Calculated properties

- amorphous In-Zn oxide (In:Zn = 1:1), In atom (neighbours O at 2.07, 2.14, 2.18 and 2.25 Å; H at 1.83 Å; nearest metal Zn at 2.98 Å; 1.83 Å from the defect) at an O vacancy holding two H (charge +1; as two H on metals; the missing O was bonded to 2 In and 1 Zn; nearest metals Zn at 1.8 Å, In at 2.1 Å, In at 2.2 Å, In at 3.2 Å and In at 3.4 Å): HSE06 on r2SCAN geometries (remark: a learned potential made the glass; the structure isn't a minimum in HSE06; this method's Ga and In couplings were 30 to 70% too small in two measured radicals; the isotropic part lacks core polarization; this form is never the stable one in HSE06) isotropic ¹¹⁵In hyperfine coupling 38.0 MHz, principal ¹¹⁵In hyperfine value (smallest in size) 30.4 MHz, principal ¹¹⁵In hyperfine value (middle in size) 31.5 MHz, principal ¹¹⁵In hyperfine value (largest in size) 52.0 MHz